Calculated properties

According to DFT (r2SCAN), Ru (No. 194) (under [2-1-10] uniaxial tensile stress) has a distance between the Ru-Ru neighbours that the load stretches most (at 12.5% tensile strain) of 3.042 Å, a distance between the Ru-Ru neighbours that the load stretches most (at 13.8% tensile strain) of 3.076 Å and a distance between the Ru-Ru neighbours that the load stretches most (at 15% tensile strain) of 3.110 Å.